Computed values

* LuPt2Si2 (P4/nmm), (112) surface, ending in PtSi over Lu2Pt2Si2: r2SCAN meta-GGA tensile surface stress τ averaged over in-plane directions 2.7 N/m
* monoclinic hafnium tantalum carbide HfTa5C4 (C2/m), (1 0 0)-oriented surface, terminated by Ta2C over HfTaC2: r2SCAN meta-GGA tensile surface stress τ averaged over in-plane directions 2.6 N/m
* rhombohedral gallium sulfide Ga2S3 (R-3m), (0001)-oriented surface, terminated by S over Ga: r2SCAN+rVV10 tensile surface stress τ averaged over in-plane directions 0.1 N/m
* Ba5Ag2 (C2/c), (001) surface, ending in BaAg over Ba: r2SCAN meta-GGA tensile surface stress τ averaged over in-plane directions 0.3 N/m
* tetragonal YbMo2Al4 intermetallic (I4/mmm), (1 0 1)-oriented surface, terminated by a half layer of Yb over Mo: r2SCAN meta-GGA tensile surface stress τ averaged over in-plane directions 1.5 N/m
* tetragonal titanium nitride Ti4N5 (I4/m), (1 1 0)-oriented surface, terminated by a half layer of N over Ti and N: r2SCAN meta-GGA tensile surface stress τ averaged over in-plane directions -0.5 N/m
* tetragonal CuAuSn intermetallic (I4/mmm), (0 0 1)-oriented surface, terminated by Sn over Au: r2SCAN meta-GGA tensile surface stress τ averaged over in-plane directions 0.9 N/m
* orthorhombic TiCuIn intermetallic (Cmcm), (0 0 1)-oriented surface, terminated by TiCuIn over TiCuIn: r2SCAN meta-GGA tensile surface stress τ averaged over in-plane directions 1.7 N/m
* cubic Y12Ni6Sn intermetallic (Im-3), (2 1 1)-oriented surface, terminated by Y over a half layer of Y and Ni: r2SCAN meta-GGA tensile surface stress τ averaged over in-plane directions 0.8 N/m
* perovskite SrOsO3 (Pnma), (0 1 0)-oriented surface, terminated by a half layer of Os over O: r2SCAN meta-GGA tensile surface stress τ averaged over in-plane directions -0.3 N/m
* rhombohedral zirconium niobium carbide Zr3NbC4 (R-3m), (0001)-oriented surface, terminated by a half layer of Nb over C: r2SCAN meta-GGA tensile surface stress τ averaged over in-plane directions -2.7 N/m
* Sc6Se5S (C2/m), (010) surface, ending in 2 Se over 2 Sc: r2SCAN meta-GGA tensile surface stress τ averaged over in-plane directions 1.4 N/m
* YSc2Zn (Immm), (011) surface, ending in half a plane of Y over Sc: r2SCAN meta-GGA tensile surface stress τ averaged over in-plane directions 1.1 N/m
* MgCuAs (P4/nmm), (100) surface, ending in half a plane of MgCuAs over MgCuAs: r2SCAN meta-GGA tensile surface stress τ averaged over in-plane directions 0.3 N/m
* SnSe2 (R-3m), (01-18) surface, ending in Se (out of SnSe2) over SnSe (out of SnSe2) and SnSe2: r2SCAN+rVV10 tensile surface stress τ averaged over in-plane directions 0.4 N/m
* orthorhombic MoGe2, (1 0 0)-oriented surface, terminated by Ge over Ge and 2 Mo: r2SCAN meta-GGA tensile surface stress τ averaged over in-plane directions 1.6 N/m